DFT results

PbB₂O₃F₂ [P31m, #157], neutral V_F, 24-atom supercell | rSCAN | total spin moment per cell: 1 μB | highest spin magnetic moment among all atomic sites: 0.085 μB